Computed values

- amorphous InGaZnO4, O atom (of a hydroxyl; neighbours In at 2.18 Å (which has 5 O), In at 2.23 Å (6 O), In at 2.52 Å (6 O); H at 0.970 Å; 0.97 Å from the defect) at interstitial H (charge +1; as a hydroxyl; nearest metals In at 2.6 Å, In at 2.6 Å, In at 2.8 Å, Ga at 3.3 Å and In at 3.3 Å), 1 eV broadening, energy scale calibrated to ZnO's measured peak: r²SCAN with half a core hole (remark: not checked against measurements; a learned potential made the glass) peak cross-section of the O K-edge absorption (1st of 4 peaks) 1.51 Mb, peak cross-section of the O K-edge absorption (2nd of 4 peaks) 0.97 Mb, peak cross-section of the O K-edge absorption (3rd of 4 peaks) 0.66 Mb, peak cross-section of the O K-edge absorption (4th of 4 peaks) 0.59 Mb